DFT results

According to HISS, carbon on the oxygen site with added fluorine near the interface of a-SiO2 on a-InGaZnO4 (5.4 Å into the amorphous InGaZnO4 from interface 1) (remark: one site in one model; one charge is only metastable; includes a wider rearrangement of the stack; an unsure charge correction; the same calculation in HSE06 missed its lab check) has a (+5/+4) charge transition level above the a-InGaZnO4 VBM of 5.56 eV.